o-HfO$_2$ (space group Pca2$_1$), pair made of a F substitutional on O and a Zr substitutional on Hf ($\mathrm{F_{O}}$–$\mathrm{Zr_{Hf}}$), 0 charge state, spin-1/2, at the O site with 3 Hf neighbors at an average distance of 2.10 Å, near-C1 symmetry by hybrid DFT (HSE06) (remark: the electron may be partly the host's own) => total spin population on the F atoms 0.02 electrons, total spin population on the Hf atoms 0.19 electrons, total spin population on the O atoms 0.28 electrons, total spin population on the Zr atoms 0.51 electrons